First-principles data

PBE run on GaPSe₄ (I4̄, no. 82), -1.2% (001) biaxial strain finished: average volume per atom = 27.5 Å3/atom